First-principles data

Task: estimate the TM result for monoclinic Ca3Ga6BiSb2 (C2/m, no. 12).
Answer: density of states N(E) averaged over approximately EF ± 0.4 eV 0.415 states/eV per atom